Q: What does r²SCAN+rVV10 give for the reaction Ga(CF3COO)3* → Ga vacancy + Ga(CF3COO)3(g) at a top Ga atom (originally bonded to 5 F) on fivefold-coordinated site on GaF3(01-12) (cell area 2.01 nm²) (remark: not checked against measurements; a state may be metastable)?
A: The desorption energy of the etch product is 4.95 eV.

Q: What does hybrid DFT (HSE06) give for a complex of C incorporated on the N sublattice and P incorporated on the Si sublattice in sinoite (disilicon dinitride oxide) (charge +1, spin 1/2, about C1 symmetry, nucleus: O with 1 P at 1.56 Å and 1 Si at 1.69 Å, 2.63 Å from the atom with the most spin)?
A: The isotropic ¹⁷O hyperfine coupling a is -25.2 MHz, the axial ¹⁷O hyperfine coupling b (A∥ = a + 2b) is -5.22 MHz, the quadrupole coupling eQVzz/h of ¹⁷O is -7.39 MHz, the field-gradient asymmetry η is 0.13, the net spin on the atom (in its Voronoi cell) is 0.031 electrons and the net s spin on the atom (in its PAW sphere) is 0.003 electrons.

Task: estimate the DFT (r2SCAN) result for 3C-SiC:Zn (F-43m, 1.56% of Si sites, [Zn] = 7.6×10²⁰ cm⁻³) (periodically repeated neutral dopants, lattice constants fixed at the undoped r2SCAN values, no SOC) (remark: not checked against measurements).
Answer: band velocity relative to the undoped band's (corrected for the array's band folding, valence band, at the level that one hole per dopant would reach) 0.83, spectral weight kept by the unfolded band (valence band, at the level that one hole per dopant would reach) 63 %, share of the band on Zn (valence band, at the level that one hole per dopant would reach) 4.8 % and share of the band on the replaced atom before doping (valence band, at the level that one hole per dopant would reach) 0.4 %

Q: What does r²SCAN on r²SCAN+rVV10 geometries give for an N atom (bonded to 2 C and Zr, and to Si of the surface; one of 3 alike) of intact adsorbed Zr(NMe2)4 on clean β-Si3N4(0001) surface (coverage 0.67 × 10¹⁴ cm⁻²) (remark: the surface is metastable, as it has a lower form; partly dissociated, with a bond stretched by over 18%)?
A: The Bader charge of N (ground state) is -1.51 e, the Bader charge of N (with the core hole, counting its charge) is -1.32 e and the adsorbate's gain of Bader electrons with the core hole (which overstates the charge transfer) is 0.22.

Q: What does ωB97M-V/SMD//B3LYP-D4 give for the third transition state in the aqueous cleavage of the Ge-Ge bond of GeH2-Ge on an edge of a ten-atom cage cut from germanium and capped with H, as on a (100) face (a cluster model of germanium) by water (3 further explicit waters, in pure water, direct path with no adduct; at this point: H transfer)?
A: The intrinsic atomic orbital charge on the central Ge is 0.68 e and the intrinsic atomic orbital charge on the leaving Ge is -0.20 e.

Task: estimate the transition-state theory on HSE06-D3(BJ)//r²SCAN+rVV10 with a ωB97M-V cluster correction result for the etch step (*C)3Si• + HF(g) → (*C)3SiF + H(g) (the dangling bond taking F from HF) on H-terminated 4H-SiC(0001) (one H per surface Si atom) (in-plane cell area of 0.98 nm²) (remark: r2SCAN+rVV10 missed its lab check on barriers; a lower path may exist; on the hexagonally stacked one of this polytype's two terraces; semilocal DFT tends to lower or remove radicals' barriers).
Answer: log10 of the rate of crossing the barrier in s⁻¹ (from the gas at 1 Torr, per free site, 25 °C) -8.4, log10 of the rate of crossing the barrier in s⁻¹ (from the gas at 1 Torr, per free site, 250 °C) -3.3, log10 of the rate of crossing the barrier in s⁻¹ (from the gas at 1 Torr, per free site, 600 °C) -0.4 and log10 of the rate constant of crossing the barrier in s⁻¹ (from the adsorbed state, 25 °C) -1.4

Q: What does PBE0-D3(BJ) give for the gas-phase reaction [IrCl(CO)2]2 → 2 IrCl(CO)2 (remark: not checked against measurements)?
A: The dissociation enthalpy at 298 K is 229.6 kJ/mol and the reaction entropy at 298 K and 1 bar is 197 J/(mol K).

Q: What does r²SCAN+rVV10 give for a neutral Al atom on Si's site in H-terminated Si(001)-(2×1) under −3.0% biaxial strain (simulation cell of area 2.22 nm²)?
A: The Hirshfeld charge of the Al atom (in the top atomic layer) is 0.16 e, the Hirshfeld charge of the Al atom (in the second atomic layer) is 0.07 e, the Hirshfeld charge of the Al atom (in the third atomic layer (between the dimer rows)) is 0.07 e, the Hirshfeld charge of the Al atom (in the third atomic layer (under a dimer row)) is 0.06 e, the Hirshfeld charge of the Al atom (in the fourth atomic layer (between the dimer rows)) is 0.06 e and the Hirshfeld charge of the Al atom (in the fourth atomic layer (under a dimer row)) is 0.04 e.

Task: estimate the hybrid DFT (HSE06) result for La on Bi's site in rhombohedral Bi2Te3 (R-3m) (with the pure elements as reservoirs) (remark: a hybrid suits this metal reservoir poorly; not checked against measurements).
Answer: formation energy with Fermi level in mid gap -3.55 eV, most stable charge with Fermi level in mid gap 0.00 e and formation energy with Fermi level at valence band top (charge 0) -3.55 eV

Task: estimate the DD-r²SCAN result for Zn on Si's site next to interstitial Co in diamond cubic Si (Fd-3m) (net spin 0 μB at charge +1 and 1 μB at charge 0) (remark: may be a broken-symmetry spin state; the spin is unsure; such values missed their lab check).
Answer: vertical emission energy if radiative (electron capture at charge +1) 0.98 eV and vertical photoionization energy (hole release from charge +1) 0.17 eV

Task: estimate the hybrid DFT (HSE06) result for a complex of Ta incorporated on the Hf sublattice and Y incorporated on the Zr sublattice in HfZrO4 (hafnium zirconate) (Pc) (polar orthorhombic phase, Hf and Zr in alternate (001) planes, charge +1, spin 1/2, about C1 symmetry, nucleus: Hf with 7 O at 2.05 to 2.21 Å, 2.16 Å from the atom with the most spin) (remark: a lower, rearranged state exists; the isotropic part lacks core polarization).
Answer: isotropic ¹⁷⁷Hf hyperfine coupling a -20.6 MHz and axial ¹⁷⁷Hf hyperfine coupling b (A∥ = a + 2b) 0.69 MHz

Q: What does r²SCAN+rVV10 give for non-polar orthorhombic (Pbcn) HfO2 with C on 1.56% of the anion sites and compensating vacancies on 1.56% of the O sites (unstrained Hf32CO62 supercell)?
A: The mean Bader charge of Hf is 2.72 e, the mean Bader charge of O is -1.37 e and the mean Bader charge of C is -2.05 e.

Task: estimate the DFT (r2SCAN) result for a complex of C incorporated on the N sublattice and S incorporated on the N sublattice in AlN (aluminium nitride) (defect charge of 0) (remark: such values missed their lab check, which had only other elements).
Answer: initial-state Al 2p binding-energy shift from the perfect crystal (one atom 1.3 Å from the defect's centre) -0.42 eV, initial-state Al 2p binding-energy shift from the perfect crystal (one atom 2.1 Å from the defect's centre) -0.52 eV, initial-state Al 2p binding-energy shift from the perfect crystal (mean over 2 atoms 2.7 Å from the defect's centre) 0.28 eV, initial-state Al 2p binding-energy shift from the perfect crystal (mean over 2 atoms 3.0 Å from the defect's centre) -0.73 eV, initial-state Al 2p binding-energy shift from the perfect crystal (one atom 3.7 Å from the defect's centre) 0.38 eV and initial-state Al 2p binding-energy shift from the perfect crystal (one atom 4.3 Å from the defect's centre) -0.03 eV

Task: estimate the DFT (r2SCAN) result for Re solute atom at the [001] symmetric tilt Σ5 (210) grain boundary in face-centred cubic Cu (solute coverage of one atom per 0.86 nm²) (remark: only its sign was checked against measurements).
Answer: Rice-Wang change in the work of separation per solute atom (negative if embrittling) (solute left where the cleavage finds it) 1.36 eV and change in the work of separation per area (solute left where the cleavage finds it) 0.25 J/m²

Task: estimate the PBEsol on HSE06 geometries result for a complex of Sc incorporated on the Ga sublattice and a N vacancy defect in GaN (gallium mononitride) (charge -1, spin 1, about Cs symmetry, nucleus: Ga with 3 N at 1.99 to 2.00 Å, 2.87 Å from the atom with the most spin) (remark: the ground state is unsure).
Answer: quadrupole coupling eQVzz/h of ⁶⁹Ga 10.9 MHz and net spin on the atom (in its Voronoi cell) 0.253 electrons

Q: What does DFT (r2SCAN) give for an O atom (bonded to 3 Ga; 3.39 Å from the defect) at interstitial H (charge +1; as a hydroxyl; nearest metals Ga at 2.3 Å, Ga at 2.4 Å, Ga at 2.5 Å, Ga at 2.6 Å and Ga at 3.4 Å) in amorphous Ga-Zn mixed oxide with a molar Ga-to-Zn ratio of 5:1 (remark: such values missed their lab check; a learned potential made the glass; includes a lasting rearrangement of the glass)?
A: The quadrupole coupling C_Q of ¹⁷O is 5.73 MHz and the field-gradient asymmetry η is 0.23.

Task: estimate the rev-vdW-DF2 result for the band of the antisymmetric Si-O stretch of O bonded to two Si (one mode per cell) at the reacting site before the step O-SiMe3* + ZrCl4 → O-ZrCl3* + SiMe3Cl (earlier: SiMe3(NMe2) binds at O-H and loses NMe2 as HNMe2) on hydroxylated (101) face of α-cristobalite SiO2 with 4.9 OH nm⁻² present as single silanols (simulation cell of 1.6 nm²).
Answer: mean length of the stretching bonds 1.640 Å

Task: estimate the CCSD(T)//ωB97X-D3(BJ) result for the unimolecular gas-phase decomposition of TaCl5(OH2) to TaCl5 + H2O (remark: not checked against measurements).
Answer: bond dissociation energy at 0 K 0.73 eV

Q: What does LDA on r²SCAN+rVV10 geometries give for an unsupported 6-cation-layer (001) slab cleaved from ferroelectric o-ZrO2 (Pca21) (polarization along c, 1×2 surface cell, positive and negative polar surfaces bearing 2 OH⁻ and 2 H⁺ respectively, Sc-doped (2 on Zr sites, with 1 O vacancy, per 53 Å² cell), dopants in the surface cation layer on the positive side) (remark: the same calculation in r2SCAN+rVV10 missed its lab check; includes a lasting rearrangement of the host; the doped film is only metastable with the dopants in the middle; includes a lasting rearrangement of the host with the dopants in the middle; includes a rearrangement of a face with the dopants in the middle)?
A: The segregation energy from the film's middle (negative if favorable) is -0.221 eV per Sc.

Task: estimate the ωB97X-D3(BJ) result for the gas-phase ligand exchange Sn(N(CH3)2)4 + SiH2Cl2 → Sn(N(CH3)2)3Cl + SiH2ClN(CH3)2.
Answer: activation entropy at 298 K and 1 bar (from separated reactants, singlet path) -202.0 J/(mol K) and zero-point contribution to the activation enthalpy (from separated reactants, singlet path) 11.8 kJ/mol

Q: What does rev-vdW-DF2 give for the reaction Mo(acac)3* + H* → Mo(acac)2* + Hacac* on Mo(110) precovered with 9.1 H per nm² (1.75 nm² cell, Hacac: acetylacetone (enol), acac: acetylacetonate) (remark: this method missed its lab check on clean surfaces' barriers; the barrier may be too low, as DFT didn't follow the whole path; DFT didn't follow the whole path)?
A: The activation barrier from the separately adsorbed reactants is 2.73 eV.

Task: estimate the harmonic transition-state theory on rev-vdW-DF2 result for the reaction CH3CH2I* → C2H5* + I* on Ru(0001) precovered with 1.3 hfac per nm² (1.59 nm² cell, hfac: hexafluoroacetylacetonate) (remark: this method missed its lab check on clean surfaces' barriers; any barrier to entering the layer is left out; further bonds break past the saddle).
Answer: log10 of the reaction probability per collision from the gas (300 °C, if the layer doesn't block it) 0.0

Q: What does HSE06 + a hydrogenic model with r²SCAN's band mass give for Ga on Zn's site in MgZn7Se8 (F-43m) (an ordered alloy, on the 24g site with 4 Se neighbours at a mean 2.46 Å) (remark: the host's gap may be too narrow; this method missed its lab check)?
A: The transition level above valence band (+1/0) is 2.47 eV and the transition level below conduction band (+1/0) is 0.02 eV.

Task: estimate the HSE06 (relaxed in HSE06) result for a substitutional nitrogen impurity (N_O) in amorphous In-Ga-Zn-O of composition In:Ga:Zn = 3:1:1 (oxygen position formerly bound to one zinc (1.92 Å) and two indium atoms (2.06, 2.08 Å)) (remark: a learned potential made the glass; not checked against measurements, and a related check on crystals missed; the RPA puts such levels lower in energy; one site in one model; includes a lasting rearrangement of the glass).
Answer: transition level below conduction band (+1/-1) 0.50 eV